Task: estimate the DFT (r2SCAN) result for ScNbO₄ (scandium niobate) (C2/c, No. 15).
Answer: relative energy vs. the P4̄m2 polymorph -112.4 meV per atom